First-principles data

At the harmonic phonons in HSE06 (as a correction to r²SCAN's) level, CuInTeS in I212121 shows a one-dimensional root-mean-square displacement of tellurium at 298 K (HSE06) of 0.1049 Å and a tellurium phonon band centre (HSE06 hybrid functional) of 117 1/cm.